Computed values

At the PBEsol level, a neutral Hf-on-Ti antisite (Hf_Ti) in HfTiMo2Si4 (Pm, monoclinic) (32-atom cell) (remark: doubtful: the cells may differ in a second way, such as a distortion that only some of them made, so their differences needn't come from the stated change) shows a density of electronic states g(E) within roughly 0.4 eV on either side of the Fermi level of 0.575 states/eV per atom. According to PBE, substitutional vanadium on the Ti site in TiW7 (P2/m, monoclinic) (1 in 4) has a density of electronic states g(E) within roughly 0.4 eV on either side of the Fermi level of 0.483 states/eV per atom. According to optB88-vdW, Zn at a substitutional site (Zn_Cu) in hcp Cu (P6_3/mmc, hexagonal) (under -1.2% of biaxial strain in the (0001) plane, 2.78% Zn) has a density of electronic states g(E) within roughly 0.4 eV on either side of the Fermi level of 0.306 states/eV per atom. According to r2SCAN, TaWMo2Si8 (Pmmm) has a density of electronic states g(E) within roughly 0.4 eV on either side of the Fermi level of 0.200 states/eV per atom.